Computed values

1. α-cristobalite SiO2(101) surface with 4.9 single silanol groups per nm², band of the antisymmetric Mo-Cl stretch of Cl bonded to Mo (the lower in wavenumber of 2 such; one mode per cell) at the reacting site before the step O-MoCl4* + NH3 → O-MoCl3(NH2)* + HCl (earlier: MoCl5 binds at O-H and loses Cl as HCl), 1.6 nm² surface cell: r2SCAN+rVV10 (remark: such values missed their lab check in r2SCAN+rVV10; less sure, as it couples to atoms that were held) ν̃_harm 376 cm^-1
2. ZrSiO4 (space group I41/amd), La on Zr's site, in its lowest form at each charge: HSEsol (remark: the supercell may bias an open shell's anisotropy; not checked against measurements) change in formation energy per unit tensile biaxial strain in the (001) plane for charge state +1 with the Fermi level at the valence band maximum -310 meV/%, dE_f/dε for uniaxial stress ∥ [100] (ε > 0 in tension, q = +1, E_F = E_VBM, min. over orientations) -151 meV/%, formation energy change per unit tensile strain under [100] uniaxial stress, highest value over orientations, q = +1, E_F at the valence band maximum -142 meV/%
3. amorphous WO3 surface bearing 4.1 OH groups per square nanometer, a model of the native oxide on W metal, reaction C2H3O2* + H2O → AcOH + OH* at a full inhibitor layer of acetic acid (bound by AcOH + OH* → C2H3O2* + H2O; 3.4 per nm²), supercell area 1.46 nm², p_gas = 10 Pa: transition-state theory on HSE06-D3(BJ)//r2SCAN+rVV10 (remark: r2SCAN+rVV10 missed its lab check on layers' densities and losses; a higher saddle may lie on the way; one patch of a glass that a learned potential made; other bonds change too; the loss may only thin the layer) log10 of the net rate per site in s⁻¹ at 150 °C, for this reaction in the absence of competing ones -11.4, log10 of the net rate per site in s⁻¹ at 250 °C, for this reaction in the absence of competing ones -9.2, log10 of the net rate per site in s⁻¹ at 350 °C, for this reaction in the absence of competing ones -7.6, log10 of the net rate per site in s⁻¹ at 450 °C, for this reaction in the absence of competing ones -6.5
4. Zn0.67Mg0.33O (wurtzite), Ti content 2.08% of cation sites, compensating cation vacancies 2.08% of cation sites, no applied stress, one SQS realization with cell contents Zn30Mg16TiO48, uniformly poled (one domain): r2SCAN+rVV10 (remark: not checked against measurements) stiffness coefficient C11 196 GPa, stiffness coefficient C12 118 GPa, stiffness coefficient C13 101 GPa, stiffness coefficient C33 167 GPa, stiffness coefficient C44 41 GPa